DFT results

trigonal ZrTiNbN₃ (#156)
functional: r²SCAN
lattice parameter along the a axis: 3.122 angstrom
c lattice constant: 7.642 angstrom
volumetric mass density: 7.053 g/cm3
avg. NN distance rNN: 2.186 angstrom